According to MACE-MPA-0 (machine-learned potential), ordered Mg0.5Zn0.5SiO3 (space group Cm) (remark: doubtful: the cell and its end members may not have kept one structure) has a mixing energy relative to MgSiO3 and ZnSiO3 in the C2/m structure of 4.982 meV per atom.